Computed values

Compound & Space group & Functional & Remark & Result \\
\hline
C2/c Y2SiO5(11-1) on R-3c CaCO3(10-14) & - & r2SCAN+rVV10 with HSE06 band edges & - & valence offset (film less substrate) 0.0992 eV; conduction offset (film less substrate) -0.474 eV \\
Hf$_{4}$CN$_{2}$ & C2/m, no. 12 & r²SCAN & - & net magnetic moment 0.0 μB/atom \\
film of Os(0001) on MoN(10$\bar{1}$0) & - & r2SCAN+rVV10 & - & work of separation 3.62 J/m²; work of adhesion (at most twice the metal's surface energy) 3.62 J/m²; contact angle 90.3 degrees; spacing 1.88 Å \\
TaN(100) [Fm$\bar{3}$m]/KBr(100) [Fm$\bar{3}$m] & - & r2SCAN+rVV10 & this method failed a lab check: work of separation & work of separation 0.392 J/m² \\